Calculated properties

At the r2SCAN level, VP4 (vanadium tetraphosphide) [C2/c, No. 15] (at a temperature of 600 K) shows a 50% quantile of the κ_L-weighted phonon frequency distribution of 102 cm^-1 and a 90% quantile of the κ_L-weighted phonon frequency distribution of 232 cm^-1.